| crystal | space group | functional | length of lattice vector a [Å] | b-axis lattice constant [Å] | lattice parameter c [Å] | density ρ [g/cm³] | average nearest-neighbor distance [Å] | shortest K–neighbor distance in the first coordination shell [Å] |
|---|---|---|---|---|---|---|---|---|
| Rb$_3$KI$_4$ | Cmmm | r²SCAN | 10.37 | 14.65 | 5.179 | 3.391 | 3.635 | 3.605 |